Calculated properties

When C on O's site in MgO (Fm-3m) is calculated with DD-RSH-CAM, the displacement of the C atom from the lattice site (charge +6) is 1.77 Å.